We ran optB88-vdW//rev-vdW-DF2 on *CH3OH → *CH3O + *H on C2H5*-precovered Ru(0001), 5.9 C2H5* nm⁻² (slab area 1.02 × 10⁻¹⁴ cm² per cell) (remark: the same calculation in rev-vdW-DF2 missed its lab check on clean surfaces' barriers) and found that its transition-state energy relative to the adsorbed reactant is 0.87 eV, its reverse barrier referenced to the products adsorbed separately is 1.19 eV and its ETS − E(gas-phase reactant) is 0.48 eV.

We ran rev-vdW-DF2 on *CH3CH2I → *CH2CH2I + *H on PF3*-precovered Mo(110), 3.6 PF3* nm⁻² (slab area 1.12 × 10⁻¹⁴ cm² per cell) (remark: this method missed its lab check on clean surfaces' barriers; the saddle is mainly another motion than the bond's breaking; further bonds break past the saddle) and found that its transition-state energy relative to the adsorbed reactant is 0.24 eV and its reverse barrier referenced to the products adsorbed separately is 0.68 eV.

We ran rev-vdW-DF2 on the reaction AlCl2F* → AlCl2* + F* on Al/Ir-terminated IrAl(110) precovered with 11.7 F per nm² (1.02 nm² cell) (remark: this method missed its lab check on clean surfaces' barriers; the surface itself rearranges; an adsorbed state may be short-lived; the layer has a lower arrangement that the search missed; the layer rearranges into a higher form than its reference, and a lower one may exist; may include a further rebuilding of the surface; only an estimate, as no saddle converged) and found that its transition-state energy relative to the adsorbed reactant is 1.50 eV.

We ran rev-vdW-DF2 on the reaction SiH2I2* → SiH2I* + I* on Si-terminated Mo3Si(110) precovered with 5.9 I per nm² (1.35 nm² cell) (remark: this method missed its lab check on clean surfaces' barriers; only an estimate, as no saddle converged) and found that its transition-state energy relative to the adsorbed reactant is 1.67 eV and its reverse barrier referenced to the products adsorbed separately is 0.50 eV.

When the reaction Al(N(CH3)2)I2* → Al(N(CH3)2)I* + I* on Al/Cu-terminated η2-CuAl(001) (axes b < c < a) is calculated with optB88-vdW//rev-vdW-DF2 (remark: the same calculation in rev-vdW-DF2 missed its lab check), the transition-state energy relative to the adsorbed reactant is 0.29 eV and the ETS − E(gas-phase reactant) is -2.62 eV.

We ran optB88-vdW//rev-vdW-DF2 on the reaction AlClI* → AlCl* + I* on Al-terminated Ni2Al3(10-11) (remark: the same calculation in rev-vdW-DF2 missed its lab check) and found that its transition-state energy relative to the adsorbed reactant is 0.17 eV.

When the surface reaction CHCOH_ads → CHCO_ads + H_ads on RuAl(110), Al/Ru termination is calculated with RPBE//rev-vdW-DF2, the transition-state energy relative to the adsorbed reactant is 0.92 eV and the ETS − E(gas-phase reactant) is -1.65 eV.

When the reaction SiCH2CHCH2* → CH2CHCH2* + Si* on Ni/Si-terminated NiSi(010) (axes b < a < c) is calculated with RPBE//rev-vdW-DF2 (remark: the barrier may be too low, as DFT didn't follow the whole path), the transition-state energy relative to the adsorbed reactant is 0.41 eV.

When the reaction SiHCl3* → SiHCl2* + Cl* on Si-terminated MnP-type RhSi(011) (axes b < a < c) precovered with 10.1 F per nm² (1.58 nm² cell) is calculated with RPBE//rev-vdW-DF2 (remark: the surface itself rearranges; the layer rearranges into a lower form than its reference; the layer has a lower arrangement that the search missed; counts from the reactant's rearranged layer; the top may be too high, as its layer is in a higher form than the reactant's; may include a further rebuilding of the surface; the reactant is unbound in this method, so this means little), the transition-state energy relative to the adsorbed reactant is 2.68 eV.

We ran rev-vdW-DF2 on the reaction Si3H8* → SiH3SiH2SiH2* + H* on Si-terminated C54-TiSi2(111) precovered with 3.9 (Cp) per nm² (1.82 nm² cell) (remark: this method missed its lab check on clean surfaces' barriers; it may split as it lands; the layer has a lower arrangement that the search missed; the barrier may be too high, as the path starts above the reactants' lowest state; the barrier may be too low, as DFT didn't follow the whole path) and found that its transition-state energy relative to the adsorbed reactant is 1.70 eV.

We ran optB88-vdW//rev-vdW-DF2 on CH3CH2OH* → CH3CH2O* + H* on Rh(111) precovered with 1.3 hfac nm⁻² (1.57 nm² cell, hfac: hexafluoroacetylacetonate) (remark: the same calculation in rev-vdW-DF2 missed its lab check on clean surfaces' barriers) and found that its transition-state energy relative to the adsorbed reactant is 1.18 eV and its reverse barrier referenced to the products adsorbed separately is 1.12 eV.

We ran optB88-vdW//rev-vdW-DF2 on the dissociation of adsorbed Co(CH2CHCH2)(CO)3 into adsorbed Co(CO)3 and CH2CHCH2 on the Co/Si-terminated CoSi(100) surface bearing 2.6 N(CH3)2 per nm² (slab area 1.56 × 10⁻¹⁴ cm² per cell) (remark: the same calculation in rev-vdW-DF2 missed its lab check on clean surfaces' barriers; an adsorbed state may be short-lived; the path may rise further; only an estimate, as no saddle converged; further bonds break past the saddle) and found that its transition-state energy relative to the adsorbed reactant is 0.49 eV.

When the CH3NC(CH3)(O)NCH2* fragmentation step giving CH3NC(CH3)O* + CH2N* on an Co(0001) slab is calculated with RPBE//rev-vdW-DF2, the transition-state energy relative to the adsorbed reactant is 0.20 eV.

We ran optB88-vdW//rev-vdW-DF2 on the CCCH2CH2CH(O)CO* fragmentation step giving CCCH2CH2CHO* + CO* on an Ir(100) slab (remark: the same calculation in rev-vdW-DF2 missed its lab check) and found that its transition-state energy relative to the adsorbed reactant is 0.55 eV.

We ran rev-vdW-DF2 on the reaction Si2Cl6* → 2 SiCl3* on Si-terminated PtSi(011) (axes b < a < c) precovered with 3.8 CH2CHCH2 per nm² (slab area 1.58 × 10⁻¹⁴ cm² per cell) (remark: this method missed its lab check on clean surfaces' barriers; the barrier may be too low, as DFT didn't follow the whole path; DFT didn't follow the whole path) and found that its transition-state energy relative to the adsorbed reactant is 1.31 eV and its ETS − E(gas-phase reactant) is 0.70 eV.

We ran rev-vdW-DF2 on adsorbed N(CH3)2 → adsorbed CH3NCH2 + adsorbed H on θ-CuAl2(101) with Al/Cu termination (remark: this method missed its lab check) and found that its transition-state energy relative to the adsorbed reactant is 1.55 eV.

When the reaction CH3* → CH2* + H* on Ni-terminated δ-Ni2Si(100) (axes b < a < c) precovered with 7.6 CH3 per nm² (slab area 1.05 × 10⁻¹⁴ cm² per cell) is calculated with rev-vdW-DF2 (remark: this method missed its lab check on clean surfaces' barriers; the layer rearranges into a higher form than its reference, and a lower one may exist; the search may have missed a lower arrangement of the layer), the transition-state energy relative to the adsorbed reactant is 0.60 eV, the reverse barrier referenced to the products adsorbed separately is 0.31 eV and the ΔEa,app (covered − clean), with gas-phase reference states is 1.13 eV.

We ran rev-vdW-DF2 on SiI3CH3* dissociation to CH3* + SiI3* on Mo5Si3(110)-Si (remark: this method missed its lab check; only an estimate, as no saddle converged) and found that its transition-state energy relative to the adsorbed reactant is 0.44 eV and its ETS − E(gas-phase reactant) is -0.42 eV.

We ran optB88-vdW//rev-vdW-DF2 on the reaction NbBr5* → NbBr4* + Br* on Si-terminated NbSi2(10-12) precovered with 5.2 I per nm² (1.53 nm² cell) (remark: the same calculation in rev-vdW-DF2 missed its lab check on clean surfaces' barriers; an adsorbed state may be short-lived; the saddle has no imaginary mode on a rigid slab; the surface itself rearranges; the layer rearranges into a higher form than its reference, and a lower one may exist) and found that its transition-state energy relative to the adsorbed reactant is 1.58 eV.

When SiH3CH3* dissociation to SiH2CH3* + H* on the (10-12) face of Si-terminated TaSi2 carrying 3.9 N(CH3)2 per nm² (slab area 1.53 × 10⁻¹⁴ cm² per cell) is calculated with r2SCAN+rVV10//rev-vdW-DF2 (remark: the same calculation in rev-vdW-DF2 missed its lab check on clean surfaces' barriers; an adsorbed state may be short-lived; the surface itself rearranges; the layer rearranges into a higher form than its reference, and a lower one may exist; getting through the layer probably has a higher barrier; the top lies below the separated reactants or products), the transition-state energy relative to the adsorbed reactant is -0.06 eV.

We ran RPBE//rev-vdW-DF2 on Hf(NH2)I3* dissociation into HfI3* and NH2* on the Hf/N-terminated HfN(100) surface and found that its transition-state energy relative to the adsorbed reactant is 1.43 eV.

We ran rev-vdW-DF2 on Al(C2H5)Br* → AlBr* + C2H5* on D0₂₃ ZrAl3(110) (Al-terminated) (remark: this method missed its lab check) and found that its transition-state energy relative to the adsorbed reactant is 0.42 eV.

When the reaction CH3NH* → CH3N* + H* on Si-terminated HfSi(210) (axes b < c < a) is calculated with optB88-vdW//rev-vdW-DF2 (remark: the same calculation in rev-vdW-DF2 missed its lab check), the transition-state energy relative to the adsorbed reactant is 0.82 eV.

We ran RPBE//rev-vdW-DF2 on SiBrCl* ⟶ SiCl* + Br* on the Si-terminated ZrSi2(021) surface (c < a < b) and found that its transition-state energy relative to the adsorbed reactant is 0.40 eV.